NbSi3C2Ge2 in Cm was studied in GFN1-xTB (tight binding), where its wavenumber of the lowest-lying optical phonon at the Brillouin zone centre (negative if imaginary) equals 71.87 cm-1.
corundum-type In2O3 was studied in PBE, where its wavenumber of the lowest-lying optical phonon at the Brillouin zone centre (negative if imaginary) equals 117.1 cm-1.
MoRu2Al in Fm-3m was studied in PET-OMat-S (machine-learned potential), where its wavenumber of the lowest-lying optical phonon at the Brillouin zone centre (negative if imaginary) equals 171.6 cm-1.
Within PET-OMAD-S (machine-learned potential), SnGe3 in P-3m1 (+1.5% isotropic strain within the (0001) plane) is found to have a wavenumber of the lowest-lying optical phonon at the Brillouin zone centre (negative if imaginary) of 30.35 cm-1.
willemite-II Si3N4 (uniaxial [111] strain of +2%, laterally clamped) was studied in PBEsol, where its wavenumber of the lowest-lying optical phonon at the Brillouin zone centre (negative if imaginary) equals 272.1 cm-1.
Within PBE, Nb2AlC MAX phase in P6_3/mmc (pressure: 3 GPa) is found to have a wavenumber of the lowest-lying optical phonon at the Brillouin zone centre (negative if imaginary) of 84.92 cm-1.
Within PBEsol, YbMg2Sb2 in P-3m1 (-0.75% isotropic strain within the (0001) plane) is found to have a wavenumber of the lowest-lying optical phonon at the Brillouin zone centre (negative if imaginary) of 81.16 cm-1.
Within CHGNet 0.3.0+D3(BJ) (machine-learned potential), YF3 in Pm-3m is found to have a wavenumber of the lowest-lying optical phonon at the Brillouin zone centre (negative if imaginary) of 35.15 cm-1.
Within PBEsol, Hg5Se2Te3 in I-4m2 (cell parameters taken from Cd5Se2Te3) is found to have a wavenumber of the lowest-lying optical phonon at the Brillouin zone centre (negative if imaginary) of 14.27 cm-1.
SiGe in Pmma (+2.4% isotropic strain within the (100) plane) was studied in MACE-MPA-0 (machine-learned potential), where its wavenumber of the lowest-lying optical phonon at the Brillouin zone centre (negative if imaginary) equals 105.2 cm-1.
Within optB88-vdW, Ge3Si5 in Cmm2 is found to have a wavenumber of the lowest-lying optical phonon at the Brillouin zone centre (negative if imaginary) of 95.00 cm-1.
Within PBE+D3(BJ), trigonal Te in P3121 (at 1.5 GPa) is found to have a wavenumber of the lowest-lying optical phonon at the Brillouin zone centre (negative if imaginary) of 82.28 cm-1.